First-principles data

r2SCAN+U run on vanadium trioxide in No. 1 finished: V 3d electron count per atom (filled states) = 3.1, V 3d-band center vs. VBM (occupied states) = -2.54 eV, O 2p electron count per atom (filled states) = 5.0, O 2p-band center vs. VBM (occupied states) = -4.66 eV
r2SCAN meta-GGA run on VNi4Pt3 in I4/mmm finished: V 3d electron count per atom (filled states) = 3.8, V 3d-band center vs. EF (occupied states) = -2.64 eV, Ni 3d electron count per atom (filled states) = 8.8, Ni 3d-band center vs. EF (occupied states) = -1.99 eV, Pt 5d electron count per atom (filled states) = 9.0, Pt 5d-band center vs. EF (occupied states) = -3.99 eV
r2SCAN+rVV10 run on TlAmTe2 in R-3m finished: Te 5s electron count per atom (filled states) = 1.6, Te 5s-band center vs. EF (occupied states) = -10.44 eV, Te 5p electron count per atom (filled states) = 4.3, Te 5p-band center vs. EF (occupied states) = -1.93 eV
r2SCAN meta-GGA run on Ca2Ag6Ga3 in P-62m finished: Ag 4d electron count per atom (filled states) = 9.8, Ag 4d-band center vs. EF (occupied states) = -5.12 eV, Ga 4s electron count per atom (filled states) = 1.5, Ga 4s-band center vs. EF (occupied states) = -6.40 eV, Ga 4p electron count per atom (filled states) = 2.8, Ga 4p-band center vs. EF (occupied states) = -2.37 eV
r2SCAN+U run on ordered Ba0.5Sr0.5Fe2O4 in No. 36 finished: Ba 5p electron count per atom (filled states) = 5.9, Ba 5p-band center vs. VBM (occupied states) = -10.45 eV, Fe 3d electron count per atom (filled states) = 5.8, Fe 3d-band center vs. VBM (occupied states) = -4.59 eV, O 2p electron count per atom (filled states) = 5.2, O 2p-band center vs. VBM (occupied states) = -2.10 eV
r2SCAN+rVV10 run on C32H28Cu2N4O12 in No. 2 finished: N 2p electron count per atom (filled states) = 3.4, N 2p-band center vs. VBM (occupied states) = -5.17 eV, H 1s electron count per atom (filled states) = 0.6, H 1s-band center vs. VBM (occupied states) = -6.10 eV, Cu 3d electron count per atom (filled states) = 9.3, Cu 3d-band center vs. VBM (occupied states) = -1.89 eV
r2SCAN meta-GGA run on CuAl2-type iron digermanide finished: Fe 3d electron count per atom (filled states) = 6.9, Fe 3d-band center vs. EF (occupied states) = -2.65 eV, Ge 4s electron count per atom (filled states) = 1.5, Ge 4s-band center vs. EF (occupied states) = -8.62 eV, Ge 4p electron count per atom (filled states) = 2.7, Ge 4p-band center vs. EF (occupied states) = -4.32 eV
r2SCAN meta-GGA run on CeCu2Li2S4 in No. 12 finished: Ce 5d electron count per atom (filled states) = 2.3, Ce 4f electron count per atom (filled states) = 1.0, Ce 4f-band center vs. VBM (occupied states) = -1.23 eV, Cu 3d electron count per atom (filled states) = 9.7, Cu 3d-band center vs. VBM (occupied states) = -2.15 eV, S 3p electron count per atom (filled states) = 4.8